Al3TiN4 (space group Pm-3m), on the lattice of TiGa3N4 | PBEsol | D(E) averaged from about 0.2 eV below to about 0.2 eV above EF: 0.204 states/eV per atom | max. atomic spin moment ms: 0.000 μB | spin polarization near the Fermi level: 3.44 %
ZrTaS4 (space group P2/m) | PBE+D3(BJ) | D(E) averaged from about 0.2 eV below to about 0.2 eV above EF: 0.353 states/eV per atom
ordered Sn1.5Ge2.5C (space group Imm2), -3% biaxial strain in the (001) plane | revPBE+D3(BJ) (remark: doubtful: the k-mesh, or the interpolation on it, may be too coarse) | D(E) averaged from about 0.2 eV below to about 0.2 eV above EF: 0.183 states/eV per atom
Mg4VN4 (space group P-43m), -2.4% biaxial strain in the (001) plane | PBE | D(E) averaged from about 0.2 eV below to about 0.2 eV above EF: 0.309 states/eV per atom | spin polarization near the Fermi level: 99.74 % | max. atomic spin moment ms: 0.789 μB
Nb3Zr2N5 (space group I4/mmm) | PBE | D(E) averaged from about 0.2 eV below to about 0.2 eV above EF: 0.410 states/eV per atom
Mg2CuO3 (space group Immm) | BLYP | D(E) averaged from about 0.2 eV below to about 0.2 eV above EF: 0.584 states/eV per atom | max. atomic spin moment ms: 0.000 μB
WFeS3Se (space group P3m1), at 1 GPa | LDA | D(E) averaged from about 0.2 eV below to about 0.2 eV above EF: 0.537 states/eV per atom | spin polarization near the Fermi level: -39.20 % | max. atomic spin moment ms: 1.432 μB
PbGaTe (space group R-3m), -1.5% biaxial strain in the (0001) plane, other dimensions held | rev-vdW-DF2 | D(E) averaged from about 0.2 eV below to about 0.2 eV above EF: 0.535 states/eV per atom | strain energy: 3.407 meV per atom | avg. in-plane stress (+ = tension): -1.027 GPa
MoW2 (space group Fmmm) | r2SCAN | D(E) averaged from about 0.2 eV below to about 0.2 eV above EF: 0.437 states/eV per atom | average Fermi velocity: 8.092 10⁵ m/s
NiRu (space group P4/mmm), +3% shear strain between [001] and [100] | WC+SOC | D(E) averaged from about 0.2 eV below to about 0.2 eV above EF: 1.389 states/eV per atom | average Fermi velocity: 3.585 10⁵ m/s
GeIn2S2Te2 (space group Imm2) | r2SCAN | D(E) averaged from about 0.2 eV below to about 0.2 eV above EF: 0.242 states/eV per atom
layered perovskite Sr2MoO4 (space group I4/mmm) | SCAN | D(E) averaged from about 0.2 eV below to about 0.2 eV above EF: 0.331 states/eV per atom
Sn2Cu3Au3 (space group P-6m2), +2% biaxial strain in the (0001) plane | PBE | D(E) averaged from about 0.2 eV below to about 0.2 eV above EF: 0.288 states/eV per atom | avg. in-plane stress (+ = tension): 1.246 GPa
VWS4 (space group P-6m2) | MS2 | D(E) averaged from about 0.2 eV below to about 0.2 eV above EF: 0.149 states/eV per atom | spin polarization near the Fermi level: -56.16 % | max. atomic spin moment ms: 0.850 μB
WHfO4 (space group I-4m2) | PBE | D(E) averaged from about 0.2 eV below to about 0.2 eV above EF: 0.472 states/eV per atom
Ag5Au3 (space group Pm), -2% uniaxial strain along [100] | PBEsol | D(E) averaged from about 0.2 eV below to about 0.2 eV above EF: 0.275 states/eV per atom | strain energy: 1.792 meV per atom | applied uniaxial stress (σ > 0 for tension): -1.575 GPa
CoNiSi (space group P3m1) | revTPSS | D(E) averaged from about 0.2 eV below to about 0.2 eV above EF: 0.644 states/eV per atom | spin polarization near the Fermi level: -10.47 % | max. atomic spin moment ms: 0.559 μB
RuTiO4 (space group Cmmm), +3% biaxial strain in the (100) plane | LDA | D(E) averaged from about 0.2 eV below to about 0.2 eV above EF: 0.724 states/eV per atom | spin polarization near the Fermi level: -37.56 % | max. atomic spin moment ms: 0.615 μB
HfPtSi2 (space group Pmn21) | rVV10 | D(E) averaged from about 0.2 eV below to about 0.2 eV above EF: 0.315 states/eV per atom
TaTiBa2O6 (space group Fm-3m) | r2SCAN | D(E) averaged from about 0.2 eV below to about 0.2 eV above EF: 0.229 states/eV per atom
NiPtCo2 (space group Cmmm), on the lattice of Co2PtPd | r2SCAN | D(E) averaged from about 0.2 eV below to about 0.2 eV above EF: 0.860 states/eV per atom | average Fermi velocity: 3.558 10⁵ m/s | spin polarization near the Fermi level: -68.61 % | max. atomic spin moment ms: 2.133 μB
MgCuPCl (space group Pmm2), -1.5% uniaxial strain along [100] | PBE | D(E) averaged from about 0.2 eV below to about 0.2 eV above EF: 0.242 states/eV per atom | average Fermi velocity: 4.778 10⁵ m/s | strain energy: 0.933 meV per atom | applied uniaxial stress (σ > 0 for tension): -0.771 GPa
PbAl2SrO6 (space group P4/mmm) | revTPSS | D(E) averaged from about 0.2 eV below to about 0.2 eV above EF: 0.564 states/eV per atom
Sn4CuAu3 (space group P-3m1) | PBE | D(E) averaged from about 0.2 eV below to about 0.2 eV above EF: 0.345 states/eV per atom